Simulation summary

We ran PBEsol+D3(BJ) on a Va(O)^{0} center (next to 4 Mg and 2 Zn) in Mg2ZnO3 [P2_1/m] (vs. pure elements, 24 atoms/cell) (remark: doubtful: it includes the strain energy of another functional's geometry) and found that its ΔEf is 6.1 eV.
We ran GGA-PBE on a Va(O)^{0} center (site 6 of 6) in ordered Hf0.25Zr0.75O2 [Pmm2] (vs. pure elements, 24 atoms/cell) (remark: doubtful: it includes the strain energy of another functional's geometry) and found that its ΔEf is 5.8 eV.
When a (010) slab of Ta2Mo3 [Fmmm] (d_slab = 9.2 Å) is calculated with LDA (VWN) (remark: doubtful: it includes the strain energy of another functional's geometry), the specific surface energy is 3.0 J/m2.
When Ba3Pd6P3SbAs2 [Cm] is calculated with GGA-PBE, the theoretical energy band gap is 0.0 eV.
When PbSn3O8 [Cmmm] is calculated with GGA-PBEsol, the theoretical electronic gap between occupied and empty levels is 0.085 eV.
When a Va(Cd)^{0} center (next to 2 Cl and 4 I) in ordered CdI1.5Cl0.5 [R-3m] (24-atom host supercell) is calculated with PBE+D3(BJ) (remark: doubtful: the moment doesn't fit the electron count, so bands are partly filled on this k-mesh), the net spin magnetisation per cell is 1.335 μB and the maximum atom-resolved spin moment is 0.146 μB.
When a neutral O vacancy (site 4 of 4) in HfTiO4 [P21] (24-atom cell, from the pure elements) is calculated with MACE-MPA-0 (machine-learned potential), the ΔEf is 4.7 eV.
We ran r2SCAN meta-GGA on a sheet of TaWS4 and found that its electron work function is 6.0 eV.
We ran GGA-PBE on ordered InP0.5Sb0.5 [R3m] (remark: doubtful: it includes the strain energy of another functional's geometry) and found that its formation enthalpy is -0.1 eV/atom.
We ran PBE+D3(BJ) on a Va(S)^{0} center (site 4 of 10) in Hf2ZrNb2S10 [P1] (vs. pure elements, 30 atoms/cell) and found that its ΔEf is 2.8 eV.
When KLiNb2O6 [P1] is calculated with GGA-PBE, the lattice constant a is 5.356 Å, the unit-cell parameter b is 5.356 Å and the unit-cell parameter c is 6.988 Å.
We ran vdW-DF-C09 on a (100) slab of BaNi2P2 [I4/mmm] (d_slab = 7.9 Å) and found that its theoretical energy band gap is 0.0 eV. Experimentally, bulk BaNi2P2 (122 type, I4/mmm) has a band gap of 0 eV (a metal, no gap).
We ran GGA-PBEsol on Si substituting for As (site 1 of 2) in Ga4As3Bi [Pmm2] (8.33% Si) and found that its average DOS within approximately ±0.4 eV of the Fermi level is 0.095 states/eV per atom.
We ran GGA-PBEsol on a (11-20) slab of Cd3HgSeTe3 [R3m] (d_slab = 9.1 Å) and found that its theoretical energy band gap is 1.1 eV.
We ran revPBE on CuPt-ordered GaP0.5As0.5 and found that its theoretical energy band gap is 0.6 eV. Experiment gives GaP0.5As0.5 (alloy, F-43m) a band gap of 2.05 eV.
When Ba2CaPbO [P4/mmm] is calculated with PBE+D3(BJ), the K0 is 40 GPa.